{"compound": "cubic BAs", "space_group": "F-43m", "system": "interstitial Co, charge +1, 2 unpaired electrons", "method": "DFT (PBEsol)", "remark": "from a small supercell, whose images affect the defect strongly", "distance from Co to B (the 4 nearest B) [Å]": 2.12, "stretching force constant between Co and B (the 4 nearest B) [eV/Å²]": 3.4, "distance from Co to As (the 6 nearest As) [Å]": 2.46, "stretching force constant between Co and As (the 6 nearest As) [eV/Å²]": 3.9}